Simulation summary

We ran rev-vdW-DF2 on interstitially dissolved H in the subsurface region of CoSi2(110) terminated by Co and Si (1.2 H atoms/nm², most stable site up to 2.15 Å deep) and found that its H z-coordinate relative to the top atoms of the clean slab (positive towards vacuum) is -0.96 Å, its shortest H–Co distance is 1.49 Å, its shortest H–Si distance is 1.93 Å and its AIM atomic charge q_H is -0.27 e.